First-principles data

When the reaction cyclo[CCHCHCHCHCHCHCH]* → CHCHCHCHCHCCHCH* on Al/Cu-terminated η2-CuAl(001) (axes b < c < a) is calculated with r²SCAN+rVV10//rev-vdW-DF2 (remark: the same calculation in rev-vdW-DF2 missed its lab check), the intrinsic activation energy of the surface step, from the adsorbed reactant is 1.20 eV.
We ran r²SCAN on a Ga atom (bonded to 4 O; 3.16 Å from the defect) (the higher in shift of 2 such) at an O vacancy with two H 4.2 and 7.2 Å away (charge +2; as one H on metal and a hydroxyl; the missing O was bonded to 3 Ga; the metals nearest to the vacant site are Ga at 1.9 Å, Ga at 2.2 Å, Ga at 2.3 Å, Ga at 3.0 Å and Ga at 3.0 Å) in a-InGaO (In:Ga = 1:5) (remark: not checked against measurements; a learned potential made the glass; without the cell's charged background, about 0.2 eV higher per unit of positive charge; with the core hole its sign may differ) and found that its initial-state contribution to the Ga 1s binding energy shift from the average over Ga atoms in the defect-free film is 0.40 eV and its initial-state ΔBE(Ga 1s) vs. the same atom without the defect is -0.16 eV.